DFT results

In experiments on unstrained Ga2S3 (Cc), the band gap is 3.2 eV. When Ga2S3 (Cm) (+1.6% uniaxial strain along [001], other dimensions held) is calculated with HSE06, the theoretical energy band gap is 2.59 eV.

When Cu6Sn2BiSb (P-6m2) is calculated with LDA, the E_f is 0.18 eV atom⁻¹.